Simulation summary

| formula | symmetry | case | theory | remark | result |
|---|---|---|---|---|---|
| *SiF$_2$N(CH$_3$)$_2$ → *SiFN(CH$_3$)$_2$ + *F on NiSi$_2$(111) (Si-terminated) | - | - | RPBE//rev-vdW-DF2 | - | intrinsic activation energy of the surface step, from the adsorbed reactant 0.78 eV |
| non-crystalline SiO$_2$ with 4.1 surface OH groups per square nanometer | - | dichlorobis(cyclopentadienyl)hafnium adsorbed, cell footprint 1.45 nm² | HSE06-D3(BJ)//r2SCAN+rVV10 | not checked against measurements; one patch of a glass that a learned potential made; the reference surface relaxed to a lower form; the slab has a lower form | adsorption energy of the intact molecule, negative when bound -1.51 eV |
| 2×1-reconstructed Si(100) with both atoms of each dimer terminated by one H apiece | - | reaction Hf(MeCp)2Me(OMe) → Hf(MeCp)2(OMe)* + Me* (opening one of the surface's Si-Si bonds; Hf(MeCp)2Me(OMe) = methoxo(methyl)bis(methylcyclopentadienyl)hafnium), cell footprint 1.18 nm² | HSE06-D3(BJ)//r2SCAN+rVV10 | not checked against measurements | reaction energy from the separated reactants to the adsorbed products -0.92 eV |
| gas-phase reaction Ga(SiMe3)Cl2 → GaCl2 + SiMe3 | - | - | PBE0-D3(BJ) | - | Ga-L bond length in the reactant (L = leaving ligand, bound through Si) 2.400 Å; total Wiberg-Mayer bond index to the leaving ligand 0.86; relaxed bond stiffness (inverse compliance) of the bond being cleaved 135 N/m; Bader charge of the leaving ligand in the reactant 0.28 e; ΔE$_{elec}$ for dissociation into unrelaxed fragments 304 kJ mol⁻¹ |
| elementary step CHOH* → CH* + OH* on Si-terminated PtSi(011) (b < a < c setting) | - | - | harmonic transition-state theory on optB88-vdW//rev-vdW-DF2 | the same calculation in rev-vdW-DF2 missed its lab check on barriers; the surface itself rearranges | base-10 logarithm of the per-site reverse rate constant in s⁻¹ at 300 °C and unit coverages -3.6 |
| SiBr$_2$I* on the Si-terminated hexagonal MoSi$_2$(10-11) surface | - | - | RPBE//rev-vdW-DF2 | the same calculation in rev-vdW-DF2 missed its lab check; the surface itself rearranges; some starts fell apart, so it may be short-lived | energy of formation from HBr(g), SiH$_4$(g), HI(g) and H$_2$(g) -1.93 eV |
| the gas-phase reaction BiCl2(OEt) → BiCl2 + OEt | - | - | r2SCAN-D4//PBE0-D3(BJ) | not checked against measurements | BDE_298 240.0 kJ mol⁻¹ |
| ordered Sc$_{0.125}$Al$_{0.875}$N | Cm, monoclinic | interstitial Ru, ordered alloy | DD-RSH-CAM | a lower state may be missing; not converged with the cell's size; less sure for a partly filled d or f shell; this method missed its lab check | acceptor level (1-/0) above E$_v$ 4.30 eV; acceptor level (1-/0) below E$_c$ 1.71 eV; double acceptor level (2-/1-) above E$_v$ 5.17 eV; double acceptor level (2-/1-) below E$_c$ 0.85 eV |